Computed values

Within DFT-r2SCAN, one impact of a neutral 50 eV Ar atom on Mo(110), with half a layer of O in threefold hollows (2×1) (incident along the normal, on a line that passes 0.97 Å from Mo 0.1 Å below the top and 1.70 Å from Mo at the top, slab at 0 K) (remark: not checked against measurements; a longer run might end differently; one trajectory, not a mean) is found to have a post-impact energy of the relaxed slab and all species leaving it, kinetic energy excluded, with respect to the original slab and the isolated projectile of 0.29 eV.

Ti(CH₂) adsorbed on the Si/Ti termination of Ti₅Si₃(0001) was studied in rev-vdW-DF2 (remark: this method missed its lab check; the program warned about an electronic state), where its ΔE_f (vs. Ti(s), CH₄(g), H₂(g)) equals 0.23 eV.

Within DFT-r2SCAN, vanadium (V, which isn't a vacancy) on Al's site in α-Al2O3 [R-3c] (net spin 1 μB at charge +1 and 2 μB at charge 0) (remark: such barriers missed their lab check, and real ones can be far lower) is found to have a Marcus-theory energy barrier to hole capture, initial charge 0 of 0.26 eV.

Within r²SCAN on HSE06 geometries, Ge on In's site next to Mg on In's site in bixbyite In2O3 [Ia-3] (charge +1, spin 1/2, on the In site with 6 O at a mean 2.18 Å and the In site with 6 O at a mean 2.19 Å, about C1 symmetry, nucleus: In with 6 O at 2.14 to 2.27 Å, 4.59 Å from the atom with the most spin) (remark: a lower, rearranged state exists) is found to have a C_Q(¹¹⁵In) of 101 MHz and a Voronoi atomic spin population ρ of 0.002 electrons.